Relaxed structures from a DFT study of interstitial H near the interface of SiO2 on relaxed Si0.25Ge0.75(001)

They can include metastable forms and reference structures, such as a clean host or a free molecule. Learned potentials proposed many of the starting structures, and made any amorphous part.

A periodic cell (Ge140H9O144Si132, charge +1), relaxed in HSE06:
425
Lattice="11.2212 11.2212 0 -11.2212 11.2212 0 0.0683 0.5976 30.4881" pbc="T T T"
H 2.658 19.707 0.026
O -0.629 5.576 0.124
O -0.636 16.816 0.129
O -7.529 11.363 0.259
O -0.07 11.527 0.364
O -0.006 0.257 0.452
Ge 1.688 7.415 0.475
O 5.396 9.296 0.464
O -5.924 9.381 0.509
O 3.595 11.109 0.461
Ge -4.432 12.409 0.484
Ge 6.678 12.398 0.486
Ge 1.685 18.632 0.509
Si -4.55 6.41 0.721
Si -6.409 16.04 0.718
Si 4.8 16.05 0.715
Si -4.531 17.605 0.734
Si 0.938 1.54 0.777
Si -1.112 10.357 0.832
Si 0.986 12.697 0.795
Si -1.596 4.522 0.887
Si 10.09 10.36 0.853
Si -1.567 15.726 0.894
Si -8.294 11.859 1.615
Si -5.355 8.409 1.709
Si 5.888 8.368 1.724
Si 2.77 11.596 1.82
Ge 2.917 5.807 1.865
Ge -5.489 14.159 1.909
Ge 5.674 14.159 1.921
Ge 2.911 17.019 1.887
Ge 0.124 8.631 1.959
Ge 8.332 11.406 2.024
Ge 0.021 19.77 1.951
Ge -0.187 3.059 2.12
Ge -2.834 11.403 2.051
Ge -0.15 14.256 2.094
Ge -2.918 5.781 2.32
Ge -2.913 16.952 2.326
H -8.873 10.557 2.377
Ge 1.464 4.41 3.329
Ge -6.918 7.262 3.274
Ge 4.294 7.266 3.279
Ge -4.144 9.81 3.315
Ge 7.053 9.815 3.328
Ge 1.595 10.023 3.314
Ge 4.172 12.836 3.325
Ge -6.978 12.855 3.342
Ge 1.462 15.612 3.34
Ge -1.349 7.278 3.419
Ge -1.487 12.828 3.522
Ge 9.675 12.835 3.504
Ge -1.404 18.45 3.47
Ge -4.194 15.406 3.601
Ge 7.017 15.423 3.573
Ge 1.314 20.99 3.589
Si 2.836 3.012 4.749
Ge -5.606 11.284 4.687
Ge 5.589 11.313 4.684
Ge 0.056 11.359 4.746
Ge -0.031 0.197 4.816
Ge -5.644 5.755 4.789
Ge 0.035 5.786 4.778
Ge 5.571 5.751 4.781
Si -8.27 8.548 4.826
Si -2.731 8.607 4.835
Si 2.918 8.621 4.752
Si 2.835 14.224 4.771
Ge 0.031 16.979 4.793
Si 8.459 8.611 4.851
Si -2.795 2.953 4.997
Si -2.773 14.151 4.998
Ge -4.149 7.164 6.149
Ge 1.477 7.224 6.127
Ge 1.446 12.81 6.145
Ge 1.462 1.605 6.152
Si -1.356 4.383 6.199
Si 4.182 4.368 6.167
Ge 7.052 7.158 6.163
Si -6.979 9.981 6.171
Si -1.352 9.985 6.165
Si 4.236 9.975 6.153
Si 9.829 9.971 6.209
Ge -4.219 12.701 6.198
Ge 6.991 12.71 6.193
Si -1.36 15.587 6.22
Si 4.183 15.59 6.17
Ge 1.454 18.403 6.175
Ge -5.577 8.591 7.549
Ge 5.627 8.596 7.549
Ge 0.032 2.99 7.576
Ge -2.754 5.761 7.587
Ge 2.825 5.77 7.565
Ge 0.03 8.598 7.564
Ge -2.745 11.337 7.585
Ge -8.368 11.373 7.566
Ge 2.856 11.373 7.555
Ge 8.448 11.354 7.605
Ge -5.631 14.184 7.552
Ge 0.035 14.194 7.583
Ge 5.589 14.189 7.559
Ge -2.76 16.979 7.59
Ge 2.835 16.969 7.595
Ge 0.021 19.816 7.587
Ge -1.377 1.58 8.999
Ge 1.446 4.362 9.01
Ge -6.993 7.199 8.984
Ge -1.387 7.2 9.009
Ge 4.221 7.196 8.98
Ge -4.157 9.949 9.004
Ge 7.048 9.946 9.012
Ge -9.765 9.97 9.016
Ge 1.459 9.97 9.005
Ge -7.011 12.808 9.019
Ge -1.379 12.793 9.002
Ge 4.205 12.804 9.017
Ge -4.169 15.548 8.992
Ge 1.44 15.566 9.023
Ge 7.057 15.552 8.99
Ge -1.397 18.413 9.022
Ge 0 5.743 10.406
Si -2.785 8.584 10.406
Si 2.856 8.581 10.4
Ge -5.572 11.379 10.405
Ge 0.031 11.374 10.42
Ge 5.641 11.383 10.411
Si -8.378 14.216 10.411
Si -2.75 14.185 10.394
Si 2.847 14.209 10.42
Si 8.473 14.191 10.395
Ge -5.609 16.976 10.379
Ge 0 16.959 10.413
Ge 5.618 16.976 10.383
Si -2.792 19.808 10.411
Si 2.86 19.802 10.405
Ge 0.028 22.603 10.422
Si -1.41 9.962 11.74
Si -1.412 21.186 11.742
Si -1.395 4.332 11.779
Ge -4.191 7.181 11.78
Ge 1.454 7.154 11.765
Si -6.976 9.965 11.753
Si 4.24 9.963 11.752
Ge -9.76 12.834 11.809
Ge -4.136 12.818 11.799
Ge 1.459 12.828 11.811
Ge 7.087 12.818 11.798
Si -1.399 15.548 11.781
Si -7.006 15.592 11.768
Si 4.219 15.591 11.769
Ge -4.196 18.398 11.78
Ge 1.456 18.373 11.768
Ge -0.038 8.546 13.091
Ge -0.037 19.768 13.09
Ge 0.019 3.014 13.227
Ge -2.793 5.722 13.15
Ge 2.83 5.714 13.212
Ge -5.635 8.578 13.196
Ge 5.583 8.576 13.193
Ge -8.306 11.385 13.151
Ge -2.729 11.361 13.189
Ge 2.913 11.382 13.153
Ge 8.491 11.363 13.191
Ge 0.019 14.232 13.228
Ge -5.564 14.279 13.165
Ge 5.66 14.279 13.166
Ge -2.796 16.942 13.15
Ge 2.834 16.934 13.213
Ge 1.397 9.959 14.417
Ge 1.4 21.18 14.415
Ge -1.383 18.312 14.55
Ge -1.383 7.091 14.553
Ge 4.131 7.199 14.638
Ge -4.129 9.918 14.581
Ge 7.092 9.914 14.578
Ge -6.877 12.827 14.579
Ge -1.378 12.819 14.641
Ge 4.345 12.824 14.577
Ge 9.844 12.822 14.642
Ge 4.135 18.419 14.641
Ge 1.451 4.344 14.733
Ge 1.454 15.563 14.732
Ge -4.221 15.681 14.687
Ge 7.004 15.681 14.686
Si -2.708 8.524 15.934
Si 2.656 8.605 15.926
Ge 0.098 11.347 15.946
Si -2.709 19.743 15.934
Si 2.658 19.827 15.926
Ge 0.098 22.566 15.943
Ge -5.458 11.368 15.996
Ge 5.763 11.364 15.992
Si -8.324 14.097 16.04
Si 2.9 14.094 16.041
Si -2.792 14.24 15.991
Si 8.431 14.243 15.994
Ge 0.012 5.817 16.136
Ge 5.564 5.931 16.14
Ge 0.016 17.039 16.131
Ge 5.57 17.148 16.141
Ge -7.447 10.382 17.03
Ge 3.775 10.379 17.03
Si -0.908 9.52 17.104
Si -9.168 12.092 17.115
Si 2.055 12.09 17.118
Si -0.907 20.738 17.101
Si 0.822 7.838 17.253
Si -4.006 12.779 17.345
Si 7.215 12.774 17.337
Si 0.824 19.058 17.254
Si -4.156 7.387 17.427
Si 7.062 7.387 17.429
Si -6.95 15.525 17.378
Si 4.275 15.52 17.379
Ge -1.31 4.205 17.497
Ge -1.306 15.423 17.483
H -0.288 3.163 17.974
H -0.286 14.379 17.959
O -2.806 12.142 18.299
O 8.419 12.14 18.287
O -3.464 6.276 18.379
O -3.473 17.484 18.37
O 3.301 5.078 18.493
O -4.724 8.547 18.453
O 6.504 8.544 18.465
H -7.251 10.027 18.501
H 3.975 10.024 18.5
Si -5.675 13.898 18.537
Si 5.55 13.889 18.537
O 3.301 16.3 18.487
O -1.326 9.963 18.636
O -1.329 21.18 18.633
O -9.363 12.047 18.77
O 1.863 12.045 18.774
O 1.016 7.715 18.899
O 1.017 18.933 18.901
O -6.866 12.843 18.951
O 4.361 12.838 18.965
Si -2.333 5.505 19.232
Si -2.332 16.719 19.214
Si -2.21 11.094 19.378
Si 9.013 11.095 19.371
O 0.894 16.446 19.629
O 0.908 5.236 19.66
Si -8.294 12.822 19.708
Si 2.929 12.821 19.715
Si 2.385 15.858 19.747
Si 2.394 4.635 19.761
O -1.269 6.606 19.784
O -1.276 17.828 19.764
O 2.28 3.055 19.855
Si -4.563 9.162 19.944
O 2.286 14.278 19.851
O -5.016 14.402 19.925
O 6.236 14.387 19.914
Si 0.331 6.717 19.973
Si 6.663 9.169 19.952
O -3.508 10.376 20.032
O 7.713 10.387 20.03
Si 0.324 17.925 19.962
O -3.07 4.83 20.513
O -6.006 9.699 20.476
O 5.218 9.702 20.482
O -1.254 11.84 20.473
O 9.975 11.843 20.46
O -3.059 16.035 20.496
O -4.078 8.01 20.99
O 7.155 8.03 21.009
Si -4.504 15.49 20.981
Si 6.713 15.475 20.985
O 5.575 16.62 21.048
O -5.615 16.661 21.047
O 2.979 16.374 21.142
O 3.011 5.132 21.154
O -8.025 12.223 21.165
O 3.186 12.23 21.177
O 3.985 7.522 21.257
O 4.001 18.74 21.275
O 0.678 7.182 21.474
O 0.664 18.359 21.472
Si 4.243 5.992 21.697
Si -6.786 9.007 21.725
Si 4.425 9.005 21.72
Si 4.226 17.201 21.702
Si -0.657 11.479 21.946
Si 10.573 11.481 21.931
O -8.08 9.84 22.187
O 3.129 9.839 22.179
O -1.162 9.97 22.182
O -10.259 11.466 22.167
O 0.953 11.466 22.18
O -1.152 21.192 22.168
Si -8.653 11.353 22.357
Si 2.56 11.351 22.366
O -4.349 14.731 22.382
O 6.868 14.702 22.381
Si -4.285 7.998 22.597
Si 6.937 8.025 22.616
O -5.665 8.819 22.907
O 5.532 8.805 22.911
O -1.303 12.477 23.034
O 9.93 12.483 23.016
O -4.363 6.485 23.142
Si 0.513 6.918 23.054
Si 0.491 18.114 23.054
O -4.307 17.734 23.167
O -0.218 5.507 23.338
O 4.237 5.85 23.305
O 4.196 17.047 23.308
O -3.055 8.647 23.36
O 8.133 8.739 23.382
O -0.204 16.694 23.38
Si -1.55 9.144 23.498
Si -1.555 20.378 23.487
O -0.443 8.017 23.724
O -0.503 19.198 23.688
O 1.933 6.979 23.801
O -8.115 11.881 23.79
O 3.103 11.865 23.802
O 1.908 18.22 23.806
Si -4.641 14.288 23.898
Si 6.587 14.261 23.9
O 5.232 13.405 24.043
O -6.018 13.465 24.032
O -1.289 3.461 24.388
Si -1.884 13.181 24.362
Si 9.373 13.193 24.351
O -3.493 13.252 24.35
O 7.765 13.264 24.363
O -1.335 14.673 24.404
Si 3.219 6.299 24.48
Si 3.19 17.526 24.481
Si -1.084 5.022 24.611
Si -4.074 5.914 24.631
Si -1.078 16.221 24.652
Si -4.045 17.157 24.658
O -2.476 5.815 24.785
O -1.581 10.055 24.794
Si -7.117 12.606 24.84
O 6.536 15.637 24.773
O -4.66 15.658 24.782
O -2.448 17.053 24.842
O -1.504 21.283 24.785
Si 4.099 12.592 24.854
O 2.83 4.99 25.324
O 2.791 16.235 25.347
O 3.928 7.376 25.446
O 3.92 18.607 25.429
O -4.707 6.972 25.693
O 6.525 6.991 25.714
O -1.427 12.426 25.719
O 9.856 12.438 25.7
O -7.998 13.644 25.7
O 3.224 13.668 25.668
O -6.423 11.575 25.896
O 4.756 11.572 25.944
O -0.259 5.267 25.972
Si -1.015 10.896 26.005
Si 10.273 10.911 25.993
O -0.239 16.409 26.013
O 0.598 10.759 26.112
O 0.665 21.993 26.11
Si 3.24 3.867 26.395
Si -6.037 7.589 26.414
Si 5.187 7.589 26.438
Si 3.225 15.097 26.392
O -5.99 9.156 26.828
O 5.21 9.153 26.869
O -6.557 15.404 27.084
O 4.651 15.424 27.073
Si -6.657 10.596 27.174
Si 4.502 10.579 27.209
O -1.652 10.292 27.366
O 9.63 10.316 27.355
O 2.896 10.437 27.369
O -8.26 10.499 27.399
Si -0.51 5.129 27.548
Si -9.76 11.046 27.496
Si 1.412 11.022 27.49
O 2.186 3.851 27.594
O 2.188 15.051 27.603
Si -0.48 16.317 27.595
O 5.008 6.71 27.787
O -9.917 12.615 27.799
O 1.306 12.596 27.789
O 5 17.948 27.773
O -2.007 5.626 27.933
O -0.312 3.582 28.034
O -1.977 16.832 27.957
O -0.276 14.793 28.143
Si -5.974 16.387 28.215
Si 5.23 16.403 28.208
Si 1.133 2.897 28.322
O 0.573 6.095 28.277
O -4.409 15.996 28.345
O 6.791 16.002 28.341
O 0.596 17.318 28.295
Si 1.172 14.084 28.369
O -6.052 11.159 28.591
Si -0.923 9.752 28.7
O 0.633 10.23 28.67
O 5.032 11.155 28.65
Si -0.873 20.993 28.691
O 0.688 21.458 28.669
O -0.877 8.157 28.881
O -0.847 19.398 28.878
Si -3.158 5.463 29.05
Si -3.139 16.676 29.063
Si 0.183 7.083 29.5
Si 0.192 18.311 29.507
O 4.514 16.22 29.648
O -3.696 6.856 29.733
H 7.451 13.55 29.741
O -6.688 16.19 29.655
O -3.677 18.068 29.744
H -3.654 13.579 29.753
O 1.436 2.902 29.903
O -1.721 10.385 29.948
O 9.547 10.413 29.934
O 1.562 14.047 29.93
O -2.547 4.509 30.232
Si -6.009 11.394 30.21
O -2.534 15.723 30.247
Si 5.106 11.328 30.281
H 2.767 9.028 30.431

A periodic cell (Ge140H9O144Si132, net moment 1 μB), relaxed in HSE06:
425
Lattice="11.2212 11.2212 0 -11.2212 11.2212 0 0.0683 0.5976 30.4881" pbc="T T T"
O -7.359 11.625 0.007
O -0.598 5.518 0.115
O -0.647 16.857 0.151
O -0.064 0.283 0.376
O -0.063 11.527 0.374
Ge 1.701 7.395 0.49
O 5.383 9.295 0.473
O -5.92 9.473 0.475
O 3.585 11.112 0.471
Ge -4.33 12.428 0.466
Ge 6.672 12.4 0.499
Ge 1.684 18.671 0.525
Si -4.544 6.435 0.717
Si -6.392 16.015 0.732
Si 4.799 16.075 0.719
Si -4.53 17.604 0.747
Si 1.012 1.436 0.785
Si 10.089 10.355 0.835
Si 0.984 12.705 0.807
Si -1.565 4.468 0.888
Si -1.099 10.354 0.853
Si -1.565 15.758 0.916
Si -8.204 11.614 1.444
Si 5.882 8.367 1.732
Si -5.373 8.467 1.666
H -8.292 10.16 1.76
Si 2.767 11.603 1.833
Ge 2.926 5.782 1.876
Ge -5.492 14.116 1.907
Ge 5.669 14.175 1.921
Ge 2.91 17.049 1.889
Ge 0.135 8.621 1.964
Ge 8.336 11.402 2.023
Ge 0.084 19.864 2.005
Ge -0.137 2.986 2.112
Ge -2.808 11.406 2.077
Ge -0.145 14.276 2.099
Ge -2.897 5.767 2.299
Ge -2.913 16.975 2.353
Ge -7.052 12.762 3.245
Ge 1.461 4.386 3.329
Ge -6.947 7.332 3.261
Ge 4.291 7.257 3.285
Ge -4.158 9.825 3.312
Ge 7.05 9.819 3.329
Ge 1.596 10.023 3.321
Ge 4.171 12.85 3.33
Ge 1.465 15.636 3.344
Ge -1.35 7.271 3.417
Ge -1.473 12.844 3.535
Ge 9.671 12.832 3.517
Ge -1.381 18.497 3.455
Ge -9.871 9.978 3.586
Ge -4.206 15.395 3.588
Ge 7.001 15.452 3.573
Si 2.836 2.957 4.709
Ge -5.638 11.299 4.665
Ge 5.586 11.319 4.684
Ge 5.564 5.735 4.783
Ge -5.667 5.8 4.766
Ge 0.034 5.774 4.77
Si -8.333 8.619 4.802
Si -2.74 8.61 4.82
Si 2.917 8.617 4.755
Ge 0.061 11.366 4.752
Si 2.832 14.241 4.772
Ge 0.026 17.007 4.79
Si 8.451 8.612 4.857
Ge 11.114 11.402 4.886
Si -2.811 2.966 4.984
Si -2.779 14.161 4.999
Ge 1.432 1.601 6.146
Si 4.165 4.333 6.142
Ge -4.159 7.176 6.144
Ge 1.472 7.216 6.121
Ge 1.449 12.82 6.147
Si -1.365 4.383 6.196
Ge 7.042 7.152 6.156
Si -6.99 9.983 6.16
Si -1.358 9.986 6.156
Si 4.232 9.978 6.152
Ge -4.232 12.698 6.179
Ge 6.982 12.722 6.193
Si -1.363 15.602 6.212
Si 4.177 15.618 6.162
Ge 1.456 18.43 6.163
Si 9.772 9.974 6.257
Ge 2.819 5.75 7.548
Ge -5.59 8.601 7.543
Ge 5.62 8.594 7.547
Ge -5.637 14.178 7.543
Ge 5.579 14.205 7.549
Ge 0.025 2.994 7.576
Ge -2.763 5.767 7.577
Ge 0.024 8.596 7.555
Ge -2.757 11.339 7.572
Ge -8.38 11.377 7.554
Ge 2.853 11.378 7.554
Ge 8.406 11.36 7.636
Ge 0.029 14.204 7.577
Ge -2.766 16.982 7.589
Ge 2.819 16.986 7.589
Ge 0.008 19.819 7.587
Ge -1.388 1.585 8.999
Ge 1.434 4.364 9.01
Ge -7 7.204 8.979
Ge -1.396 7.203 9.003
Ge 4.209 7.186 8.966
Ge 7.016 9.947 9.031
Ge -9.772 9.974 9.01
Ge -4.165 9.953 8.998
Ge 1.451 9.971 8.997
Ge -7.023 12.807 9.012
Ge -1.388 12.796 8.989
Ge 4.199 12.815 9.012
Ge -4.178 15.546 8.983
Ge 1.435 15.573 9.02
Ge 7.05 15.558 8.986
Ge -1.405 18.417 9.024
Ge -0.009 5.749 10.404
Si -2.793 8.588 10.401
Si 2.847 8.577 10.39
Ge -5.582 11.382 10.399
Ge 0.022 11.377 10.41
Ge 5.618 11.389 10.42
Si -8.385 14.218 10.407
Si -2.757 14.185 10.387
Si 2.838 14.214 10.417
Si 8.465 14.196 10.394
Ge -5.617 16.974 10.371
Ge -0.009 16.96 10.411
Ge 5.61 16.982 10.378
Si -2.803 19.81 10.412
Si 2.853 19.806 10.401
Ge 0.02 22.605 10.418
Si -1.416 9.964 11.736
Si -1.419 21.188 11.738
Si -1.403 4.337 11.777
Ge -4.197 7.184 11.776
Ge 1.445 7.157 11.762
Si -6.982 9.967 11.75
Si 4.222 9.962 11.753
Ge -9.767 12.836 11.805
Ge -4.143 12.819 11.793
Ge 1.451 12.828 11.805
Ge 7.078 12.821 11.795
Si -1.406 15.547 11.777
Si -7.013 15.593 11.764
Si 4.213 15.594 11.765
Ge -4.206 18.396 11.776
Ge 1.45 18.375 11.763
Ge -2.8 5.728 13.148
Ge -0.045 8.55 13.089
Ge -8.312 11.387 13.148
Ge -2.805 16.939 13.146
Ge -0.044 19.77 13.085
Ge 0.012 3.016 13.223
Ge 2.822 5.717 13.207
Ge -5.64 8.581 13.194
Ge 5.573 8.576 13.188
Ge -2.737 11.363 13.184
Ge 2.897 11.38 13.153
Ge 8.483 11.366 13.186
Ge 0.013 14.231 13.224
Ge -5.571 14.281 13.16
Ge 5.652 14.281 13.163
Ge 2.829 16.937 13.209
Ge 1.386 9.959 14.422
Ge 1.395 21.18 14.411
Ge -1.391 18.311 14.543
Ge -1.389 7.096 14.552
Ge 4.122 7.201 14.635
Ge -4.134 9.921 14.581
Ge 7.085 9.913 14.571
Ge -6.882 12.829 14.576
Ge -1.384 12.817 14.637
Ge 4.336 12.823 14.57
Ge 9.838 12.823 14.637
Ge 4.132 18.42 14.64
Ge 1.444 4.347 14.728
Ge 1.451 15.562 14.725
Ge -4.229 15.681 14.685
Ge 6.999 15.683 14.681
Si -2.712 8.53 15.937
Si 2.648 8.605 15.927
Ge 0.09 11.348 15.95
Si -2.717 19.742 15.929
Si 2.654 19.828 15.923
Ge 0.091 22.567 15.938
Ge -5.461 11.372 15.998
Ge 5.757 11.362 15.984
Si -8.33 14.101 16.035
Si 2.895 14.093 16.037
Si -2.797 14.237 15.986
Si 8.426 14.244 15.989
Ge 0.006 5.82 16.134
Ge 5.558 5.935 16.137
Ge 0.013 17.04 16.121
Ge 5.569 17.148 16.14
Ge -7.453 10.385 17.028
Ge 3.77 10.379 17.028
Si -0.912 9.522 17.112
Si -9.175 12.096 17.106
Si 2.05 12.09 17.118
Si -0.912 20.735 17.093
Si 0.821 19.057 17.249
Si 0.816 7.837 17.258
Si -4.005 12.78 17.35
Si 7.212 12.771 17.327
Si -4.157 7.387 17.427
Si 7.057 7.388 17.43
Si -6.954 15.527 17.373
Si 4.276 15.515 17.373
Ge -1.316 4.206 17.493
Ge -1.306 15.42 17.469
H -0.293 3.164 17.97
H -0.288 14.377 17.951
O -2.811 12.146 18.314
O 8.422 12.138 18.273
O -3.459 6.283 18.384
O -3.477 17.479 18.363
O 3.301 5.074 18.498
O -4.729 8.547 18.454
O 6.506 8.537 18.479
H -7.261 10.033 18.5
H 3.972 10.023 18.498
Si -5.678 13.902 18.532
Si 5.549 13.882 18.531
O 3.304 16.295 18.483
O -1.325 9.969 18.646
O -1.339 21.169 18.626
O 1.86 12.043 18.776
O -9.372 12.058 18.763
O 1.013 7.707 18.904
O -6.869 12.843 18.934
O 1.014 18.928 18.898
O 4.36 12.833 18.965
Si -2.334 5.502 19.233
Si -2.332 16.711 19.199
Si -2.213 11.095 19.39
Si 9.011 11.094 19.358
O 0.891 16.435 19.608
O 0.915 5.23 19.675
Si -8.292 12.818 19.699
Si 2.928 12.816 19.714
Si 2.383 15.853 19.738
Si 2.403 4.632 19.77
O -1.266 6.594 19.796
O -1.278 17.82 19.753
O 2.291 3.052 19.874
Si -4.563 9.155 19.947
O 2.288 14.274 19.852
O -5.04 14.406 19.932
O 6.239 14.376 19.907
Si 0.334 6.71 19.982
Si 6.665 9.174 19.96
O -3.508 10.37 20.041
O 7.707 10.4 20.024
Si 0.321 17.912 19.95
O 9.981 11.835 20.444
O -3.075 4.825 20.513
O -6.003 9.69 20.486
O 5.218 9.704 20.489
O -1.263 11.841 20.492
O -3.055 16.021 20.479
O -4.075 7.997 20.985
O 7.17 8.054 21.031
Si -4.5 15.491 20.977
Si 6.712 15.461 20.984
O 5.566 16.599 21.048
O -8.012 12.196 21.144
O 2.967 16.378 21.134
O -5.596 16.675 21.056
O 3.029 5.133 21.158
O 3.183 12.227 21.179
O 3.993 7.525 21.273
O 4.006 18.732 21.288
O 0.684 7.18 21.481
O 0.663 18.326 21.466
Si 4.257 5.994 21.707
Si -6.775 8.997 21.74
Si 4.427 9.011 21.731
Si 4.221 17.188 21.703
Si 10.581 11.466 21.912
Si -0.662 11.483 21.964
O -10.251 11.452 22.146
O -1.14 21.175 22.148
O -8.064 9.835 22.211
O 3.126 9.84 22.183
O -1.163 9.973 22.201
O 0.95 11.472 22.19
Si -8.646 11.348 22.348
Si 2.558 11.353 22.371
O -4.332 14.737 22.38
O 6.871 14.68 22.375
Si -4.274 7.973 22.593
Si 6.947 8.055 22.637
O -5.647 8.802 22.913
O 5.534 8.823 22.924
O 9.937 12.468 22.995
Si 0.486 18.083 23.047
O -4.358 6.457 23.13
Si 0.53 6.918 23.063
O -1.303 12.478 23.057
O -4.285 17.763 23.183
O 4.253 5.843 23.314
O 4.187 17.021 23.308
O -0.202 5.51 23.35
O -3.034 8.607 23.354
O 8.131 8.79 23.409
O -0.196 16.661 23.392
Si -1.542 9.132 23.51
Si -1.538 20.377 23.48
O -0.416 8.025 23.736
O -0.529 19.159 23.66
O 1.953 6.973 23.803
O -8.125 11.913 23.771
O 3.105 11.865 23.806
O 1.902 18.206 23.801
Si 6.601 14.237 23.897
Si -4.64 14.301 23.895
O 5.246 13.383 24.045
O -6.025 13.492 24.013
O -1.29 3.455 24.346
Si 9.391 13.18 24.333
Si -1.892 13.174 24.389
O 7.781 13.239 24.356
O -3.499 13.261 24.357
Si 3.235 6.291 24.49
O -1.327 14.659 24.459
Si 3.182 17.51 24.479
Si -1.075 5.008 24.612
Si -4.063 5.893 24.623
Si -1.067 16.212 24.678
Si -4.031 17.168 24.67
O -2.465 5.807 24.781
O -1.6 10.035 24.812
Si -7.115 12.62 24.822
O 6.556 15.613 24.768
O -4.656 15.671 24.777
O -1.408 21.283 24.771
Si 4.106 12.585 24.86
O -2.437 17.048 24.853
O 2.842 4.985 25.337
O 2.779 16.226 25.352
O 3.921 18.592 25.416
O 3.945 7.372 25.451
O -4.704 6.953 25.674
O 6.541 6.999 25.729
O -1.458 12.4 25.742
O 9.902 12.439 25.677
O -7.982 13.643 25.713
O 3.237 13.669 25.668
O -6.407 11.564 25.837
O -0.258 5.22 25.98
Si -1.033 10.872 26.026
Si 10.341 10.92 25.986
O 4.754 11.564 25.952
O -0.225 16.426 26.033
O 0.582 10.748 26.122
O 0.733 22.016 26.12
Si 3.255 3.865 26.414
Si -6.03 7.579 26.393
Si 3.228 15.094 26.4
Si 5.196 7.589 26.451
O -5.973 9.15 26.773
O 5.211 9.153 26.881
Si -6.602 10.603 27.137
O -6.536 15.406 27.086
O 4.652 15.434 27.075
Si 4.496 10.575 27.222
O 9.683 10.329 27.34
O -1.66 10.259 27.386
O 2.888 10.429 27.366
O -8.197 10.536 27.434
Si 1.403 11.011 27.498
Si -9.708 11.062 27.52
O 2.21 3.856 27.618
Si -0.497 5.116 27.564
O 2.191 15.034 27.608
Si -0.469 16.319 27.617
O 5.016 6.709 27.795
O -9.887 12.626 27.825
O 1.3 12.585 27.794
O 5.013 17.956 27.762
O -1.998 5.61 27.939
O -1.966 16.841 27.967
O -0.278 3.586 28.08
O -0.277 14.784 28.14
Si -5.961 16.386 28.228
Si 5.237 16.413 28.212
O 0.579 6.115 28.258
O 6.796 16.003 28.341
O 0.615 17.292 28.336
Si 1.17 2.901 28.372
Si 1.17 14.074 28.376
O -4.394 16.004 28.354
O -5.891 11.157 28.497
Si -0.927 9.737 28.727
O 0.631 10.215 28.678
O 5.019 11.155 28.661
Si -0.838 20.99 28.682
O 0.725 21.458 28.673
O -0.808 19.392 28.831
O -0.883 8.145 28.928
Si -3.151 5.454 29.059
Si -3.129 16.693 29.076
Si 0.195 7.067 29.514
Si 0.209 18.321 29.524
O 4.517 16.242 29.648
O -3.69 6.852 29.73
H 7.429 13.546 29.741
O -6.678 16.192 29.66
H -3.481 13.628 29.795
O -3.678 18.082 29.752
O 1.48 2.896 29.946
O 9.553 10.373 29.922
O 1.561 14.042 29.935
O -1.718 10.391 29.966
Si -5.897 11.468 30.108
O -2.547 4.493 30.235
Si 5.098 11.331 30.296
O -2.519 15.75 30.261
H 2.772 9.01 30.433
H 2.766 20.278 30.475
